[r2SCAN meta-GGA] tetragonal Ti4Ag3 (I4/mmm, No. 139): enthalpy of formation = -0.05 eV/atom
[r2SCAN meta-GGA] monoclinic BiGaO3 (Cm, No. 8): ε∞ = 5.07, frequency of the lowest Γ-point optical mode = 89 cm⁻¹, highest zone-centre vibrational frequency including the LO shift = 698 cm⁻¹, average frequency of the IR-active modes = 112 cm⁻¹